Calculated properties

TaVS5 [No. 25] (pressure: 9 GPa) was studied in LDA, where its total magnetic moment per atom equals 0.00 μB/atom.
Within LAK, a two-dimensional structure of VBr3 (biaxially strained in plane by +1.5%) is found to have a total magnetic moment per atom of 0.50 μB/atom.
Within PBEsol, CoPtPdNi [No. 6] is found to have a total magnetic moment per atom of 0.82 μB/atom.
ScCo6InN2 [No. 123] was studied in RPBE, where its total magnetic moment per atom equals 0.57 μB/atom.